DFT results

Ga33O47 in Pm (temperature: 800) was studied in PET-MAD, where its maximum minus minimum axial CTE (300–800 K, uMLIP MD) equals 1.2 10⁻⁶/K.